Simulation summary

| crystal | space group | method | result |
|---|---|---|---|
| NaPtPS4 | I4/mcm | r2SCAN meta-GGA | mean electron mass 0.56 electron masses |
| cubic CuCd2 | #225 | r2SCAN meta-GGA | calculated band gap 0.0 eV |